Simulation summary

Formula	Symmetry	Case	Functional	Remark	Result
bixbyite In2O3	Ia-3	substitutional tin impurity at the indium site neighboring the oxygen self-interstitial, charge state +1, at the In site coordinated by 6 O at 2.13–2.23 Å	r2SCAN meta-GGA	-	Bader partial charge q on one indium atom lying 3.2 Å from the defect center 1.98 e; Bader partial charge q on one indium atom lying 3.3 Å from the defect center 1.94 e; Bader partial charge q on one indium atom lying 3.4 Å from the defect center 1.94 e; Bader partial charge q on one oxygen atom lying 3.4 Å from the defect center -1.27 e; Bader partial charge q on one indium atom lying 3.5 Å from the defect center 1.94 e; average Bader charge of 2 O atoms 3.7 Å from the defect center -1.28 e
InGaZnO4	P2/m	gallium self-interstitial, Ga and Zn ordered in rows, charge +1, on the In site with 6 O at 2.15 to 2.21 Å, atom: In with 4 O at 2.10 to 2.17 Å, 3 Ga at 2.39 to 2.96 Å and 1 Zn at 2.94 Å, part of the defect	r2SCAN meta-GGA	metastable, as the same atoms form a lower defect	net Bader charge on In in the ground state 1.29 e